First-principles data

Within ωB97M-V//r2SCAN+rVV10, the etch reaction CdF2(s) + 2 C2H6(g) → Cd(C2H5)2(g) + 2 HF(g) of CdF2 in its bulk form in Fm-3m (remark: only r2SCAN+rVV10 has a lab check's verdict) is found to have a ΔE_rxn per atom removed (overall reaction) of 4.84 eV. Within RPBE//r2SCAN+rVV10, the reaction Sc* + 3 F* + 2 N2H4(g) → Sc vacancy + ScF3(N2H4)2(g) at a top Sc atom (originally bonded to 5 F) on ScF3(100) at its fivefold site (1.62 nm² cell) (remark: not checked against measurements; includes a rearrangement of the surface; the vacancy's form may be peculiar to r2SCAN+rVV10) is found to have a ΔE_rxn per atom removed (overall reaction) of 2.68 eV. Within ωB97M-V//r2SCAN+rVV10, the etch reaction MgF2(s) + 2 THF(g) → MgF2(THF)2(g) of MgF2 in its bulk form in P42/mnm (remark: only r2SCAN+rVV10 has a lab check's verdict) is found to have a ΔE_rxn per atom removed (overall reaction) of 1.81 eV. The reaction Co* + 2 F* + 2 HCl(g) → Co vacancy + CoCl2(g) + 2 HF(g) at a top Co atom (originally bonded to 5 F) on CoF2(110) (1.25 nm^2 surface supercell) was studied in r2SCAN+rVV10 (remark: this method missed its lab check on which materials etch), where its ΔE_rxn per atom removed (overall reaction) equals 3.44 eV. The reaction Al* + 3 F* + 3 HI(g) → Al vacancy + AlI3(g) + 3 HF(g) at a top Al atom (originally bonded to 5 F) on α-AlF3 (11-20) (1.39 nm^2 surface supercell) was studied in r2SCAN+rVV10 (remark: this method missed its lab check on which materials etch), where its ΔE_rxn per atom removed (overall reaction) equals 5.24 eV. The reaction Si* + 4 Hacac(g) → Si vacancy holding 4 H + Si(acac)4(g) at a top Si atom (originally bonded to 4 O) on a-SiO2, 1.4 free OH per square nanometre (1.45 nm^2 surface supercell) was studied in ωB97M-V//r2SCAN+rVV10 (remark: r2SCAN+rVV10 missed its lab check on which materials etch; a state may be metastable; another Si also takes a fifth neighbour, which the equation doesn't show; one patch of a glass that a learned potential made; the site is in a strained three-membered ring; the surface is metastable, as it has a lower form), where its ΔE_rxn per atom removed (overall reaction) equals -1.64 eV. Within rev-vdW-DF2//r2SCAN+rVV10, the reaction Zr* + 4 F* + 2 CO(g) → ZrF4(CO)2(g) at the added Zr atom (originally bonded to 6 F) on β-ZrF4(100) with one extra ZrF4 unit (1.54 nm^2 surface supercell) (remark: not checked against measurements) is found to have a ΔE_rxn per atom removed (overall reaction) of 0.86 eV. The etch reaction PdCl2(s) + HI(g) → PdClI(g) + HCl(g) of PdCl2 in its bulk form in Pnnm was studied in r2SCAN+rVV10 (remark: another spin state is close in energy), where its ΔE_rxn per atom removed (overall reaction) equals 2.36 eV. The reaction Hf* + 4 F* + pyridine(g) → Hf vacancy + HfF4(py)(g) (py = pyridine) at a top Hf atom (originally bonded to 6 F) on glassy HfOF2 (1.39 nm^2 surface supercell) was studied in RPBE//r2SCAN+rVV10 (remark: not checked against measurements; one site of one small amorphous model), where its ΔE_rxn per atom removed (overall reaction) equals 0.07 eV. Within RPBE//r2SCAN+rVV10, the etch reaction LaF3(s) + 2 Hacnac(g) → LaF(acnac)2(g) + 2 HF(g) (acnac = 4-iminopent-2-en-2-olate) of LaF3 in its bulk form in P-3c1 (remark: only r2SCAN+rVV10 has a lab check's verdict) is found to have a ΔE_rxn per atom removed (overall reaction) of 2.95 eV. The reaction La* + 3 Cl* + 3 CH3OH(g) → La vacancy + La(OCH3)3(g) + 3 HCl(g) at a top La atom (originally bonded to 8 Cl) on LaCl3(10-10) (1.96 nm² cell) was studied in r2SCAN+rVV10 (remark: this method missed its lab check on which materials etch), where its ΔE_rxn per atom removed (overall reaction) equals 6.76 eV. Within RPBE//r2SCAN+rVV10, the etch reaction TiO2(s) + 4 Htfac(g) → Ti(tfac)4(g) + 2 H2O(g) (tfac = trifluoroacetylacetonate) of TiO2 in its bulk form in P42/mnm (remark: only r2SCAN+rVV10 has a lab check's verdict) is found to have a ΔE_rxn per atom removed (overall reaction) of 1.01 eV. The reaction Al* + 3 F* + NMe3(g) → Al vacancy + AlF3(NMe3)(g) at a top Al atom (originally bonded to 3 F and 3 O) on fluorinated α-phase Al2O3(0001) with 10.2 F per square nanometre (1.37 nm² supercell with the surface rebuilt) was studied in ωB97M-V//r2SCAN+rVV10 (remark: not checked against measurements; the surface has many rebuilt forms, and lower ones may exist), where its ΔE_rxn per atom removed (overall reaction) equals 2.60 eV. The reaction Ni* + 3 PF3(g) → Ni(PF3)3(g) at the added Ni atom (originally bonded to 3 Ni) on Ni(111) with a single adatom (1.30 nm^2 surface supercell) was studied in rev-vdW-DF2//r2SCAN+rVV10 (remark: not checked against measurements), where its ΔE_rxn per atom removed (overall reaction) equals -1.56 eV. The reaction Zn* + 2 F* + 2 CH3COOH(g) → Zn vacancy + Zn(CH3COO)2(g) + 2 HF(g) at a top Zn atom (originally bonded to 5 F) on ZnF2(110) (1.65 nm^2 surface supercell) was studied in rev-vdW-DF2//r2SCAN+rVV10 (remark: r2SCAN+rVV10 missed its lab check on which materials etch), where its ΔE_rxn per atom removed (overall reaction) equals 2.71 eV. Within RPBE//r2SCAN+rVV10, the etch reaction AgCl(s) + pyridine(g) → AgCl(py)(g) (py = pyridine) of AgCl in its bulk form in Fm-3m (remark: only r2SCAN+rVV10 has a lab check's verdict) is found to have a ΔE_rxn per atom removed (overall reaction) of -0.09 eV. The reaction Sn* + 4 F* + Hdmae(g) → Sn vacancy + SnF3(dmae)(g) + HF(g) (dmae = 2-dimethylaminoethoxide) at a top Sn atom (originally bonded to 5 O and 1 F) on fluorinated rutile SnO2(110) surface with F coverage of 9.3 nm⁻² (1.29 nm^2 surface supercell) was studied in r2SCAN+rVV10 (remark: this method missed its lab check on which materials etch; sensitive to the slab's thickness), where its ΔE_rxn per atom removed (overall reaction) equals 5.06 eV. The reaction Hf* + 4 F* + 3 Htfac(g) → Hf vacancy + HfF(tfac)3(g) + 3 HF(g) (tfac = trifluoroacetylacetonate) at a top Hf atom (originally bonded to 6 F; already out on the surface, 6.3 Å from its lattice site) on HfO2(-111) (monoclinic, fluorinated surface, 18.3 F/nm²) (1.31 nm² supercell with the surface rebuilt) was studied in rev-vdW-DF2//r2SCAN+rVV10 (remark: r2SCAN+rVV10 missed its lab check on which materials etch; the surface has many rebuilt forms, and lower ones may exist; the surface is metastable, as it has a lower form), where its ΔE_rxn per atom removed (overall reaction) equals 1.88 eV. The etch reaction InF3(s) + 3 Hdmae(g) → In(dmae)3(g) + 3 HF(g) (dmae = 2-dimethylaminoethoxide) of InF3 in its bulk form in R-3c was studied in r2SCAN+rVV10, where its ΔE_rxn per atom removed (overall reaction) equals 2.72 eV. Within HSE06-D3(BJ)//r2SCAN+rVV10, the reaction Ba* + 2 F* + HCOOH(g) → Ba vacancy + BaF(HCOO)(g) + HF(g) at a top Ba atom (originally bonded to 7 F) on BaF2(111) (1.48 nm^2 surface supercell) (remark: r2SCAN+rVV10 missed its lab check on which materials etch) is found to have a ΔE_rxn per atom removed (overall reaction) of 5.59 eV. The reaction Sn* + 4 F* + 2 NMe3(g) → Sn vacancy + SnF4(NMe3)2(g) at a top Sn atom (originally bonded to 6 F) on SnF4(001) (1.65 nm^2 surface supercell) was studied in RPBE//r2SCAN+rVV10 (remark: not checked against measurements), where its ΔE_rxn per atom removed (overall reaction) equals -0.03 eV. The reaction Ga* + 3 F* + 3 Zn(C2H5)2(g) → Ga vacancy + Ga(C2H5)3(g) + 3 ZnF(C2H5)(g) at a top Ga atom (originally bonded to 6 F) on GaF3(01-12) (6-fold coordinated site) (2.01 nm^2 surface supercell) was studied in RPBE//r2SCAN+rVV10 (remark: r2SCAN+rVV10 missed its lab check on which materials etch), where its ΔE_rxn per atom removed (overall reaction) equals 1.37 eV. Within RPBE//r2SCAN+rVV10, the etch reaction ZrF4(s) + 2 NMe3(g) → ZrF4(NMe3)2(g) of bulk ZrF4 in C2/c (remark: only r2SCAN+rVV10 has a lab check's verdict) is found to have a ΔE_rxn per atom removed (overall reaction) of -0.43 eV. The etch reaction NiF2(s) + PMe3(g) → NiF2(PMe3)(g) of NiF2 in its bulk form in P42/mnm was studied in rev-vdW-DF2//r2SCAN+rVV10 (remark: only r2SCAN+rVV10 has a lab check's verdict; a structure isn't fully relaxed; another spin state is close in energy), where its ΔE_rxn per atom removed (overall reaction) equals 0.64 eV.